DFT results

| compound | space group | theory | result |
|---|---|---|---|
| Heusler AlFeNi2 | - | r²SCAN + SOC | spin magnetization μ₀M 0.96 T |
| monoclinic IrSr2Ba3 | C2/c, monoclinic | r²SCAN+rVV10 | net magnetic moment μ 0.04 μ_B/atom |
| triclinic C9H13Cl2CoNS2 | P-1, triclinic | r²SCAN+rVV10 | electron DOS mass m_de 18 mₑ; CB effective density of states at 300 K 2e+21 cm^-3; splitting between the lowest CB and the next like-spin CB 0.99 eV; m_h* 38 mₑ; hole DOS effective mass 13 mₑ; effective valence band density of states (300 K) 1.1e+21 cm^-3 |
| tetragonal Ga5RuHf | P4/mmm, tetragonal | DFT (r2SCAN) | volume-specific absorption cross-section σ_abs/V of a small sphere in H₂O (400–700 nm) 15 μm²/μm³; volume-specific absorption cross-section σ_abs/V of a small sphere in H₂O (700–1350 nm) 6.9 μm²/μm³ |
| Rb2AgPbF6 | Fm-3m | DFT (r2SCAN) | computed E_g (with SOC) 0.00 eV |
| rhombohedral sodium hexachlorotitanate | R-3, rhombohedral | r²SCAN+rVV10 | basal-plane hole effective mass 3.2 mₑ; effective hole mass along the crystallographic c axis 0.77 mₑ |
| cubic InCuPtNi | F-43m, cubic | DFT (r2SCAN) | cell volume per atom 14.2 A^3/atom |
| orthorhombic Bi2Sr5Sb2 | Cmce, orthorhombic | r²SCAN+rVV10 | cell volume per atom 36.1 A^3/atom |
| monoclinic Zr2ScCa3As6 | C2/m, monoclinic | DFT (r2SCAN) | ρλ along the worst axis 66.2 ×10⁻¹⁶ Ω m² |
| orthorhombic CoHf2 | Pnma, orthorhombic | DFT (r2SCAN) | cell volume per atom 17.9 A^3/atom |
| tetragonal NaCa2C3H | P4/mbm, tetragonal | r²SCAN shifted to the HSE06 gap | RI at 589 nm (polarization ⊥ c) 2.74; refractive index n_c at 589 nm 2.48 |
| K3Al2As3 | P21/m | r²SCAN+rVV10 | 3p-projected electron count per K site in the occupied bands 6.0; barycentre of the filled part of the K 3p band referenced to the valence band edge E_v -14.50 eV; 3p-projected electron count per Al site in the occupied bands 1.8; 4s-projected electron count per As site in the occupied bands 1.6; barycentre of the filled part of the As 4s band referenced to the valence band edge E_v -9.79 eV; 4p-projected electron count per As site in the occupied bands 4.2 |